ZrS2, isolated sheet, ε_biax = +1.5% in plane; HSEsol; computed band gap: 2.19 eV
tetragonal In2CdSiO6 (No. 123); DFT (PBE); computed band gap: 0.00 eV
hexagonal ordered InSe0.5S0.5 (No. 187); HSE06@PBE; computed band gap: 1.09 eV
monoclinic InLiBr2I2 (No. 10), (100) biaxial strain, ε = +2%; HSE06@PBE; computed band gap: 2.30 eV